Calculations on GaNi3NaO5 (P2_1/m, no. 11) with r2SCAN yield a largest atomic moment of 1.60 μB, a magnetisation of 0.00 T and a lead of parallel spins over the best other order of -107 meV per magnetic atom.
Calculations on Co2TaTi2Si3 (Cmcm, no. 63) with PBE yield a density of 7.27 g/cm³, a cohesive energy of 6.05 eV/atom and a states at Fermi level of 0.70 per eV per atom.
With r2SCAN, we obtain for Pd9Ca2B6 (P6/mmm, no. 191) a volume of 14.5 Å³ per atom.
With r2SCAN+rVV10, we obtain for SiP (P6_3/mmc, no. 194) a shear modulus of 30.1 GPa and a Young's modulus of 72.7 GPa.
Calculations on AlLa2O3N (I4mm, no. 107) with r2SCAN yield a volume of 13.0 Å³ per atom.
Calculations on Eu2H3S3Cl (Pm, no. 6) with r2SCAN yield a formation energy of -1.31 eV per atom.
With r2SCAN, we obtain for MoCrLi2S4 (P2/m, no. 10) a volume of 16.7 Å³ per atom.
Calculations on Al4CoFe4W (P4/mmm, no. 123) with r2SCAN yield a magnetic moment of 0.00 μB per atom.